## Ga3 In1 N6 Sc2 [No. 6]
DFT-HSE06 results
a: 5.362 angstrom
b-axis length: 3.108 angstrom
length of lattice vector c: 7.582 angstrom
density: 6.543 g/cm^3
mean nearest-neighbour distance: 2.136 angstrom
β (conventional cell): 90.07 degrees

## Ru5 W1 [No. 189]
DFT-r2SCAN results
a: 4.730 angstrom
length of lattice vector c: 4.296 angstrom
density: 13.75 g/cm^3
mean nearest-neighbour distance: 2.661 angstrom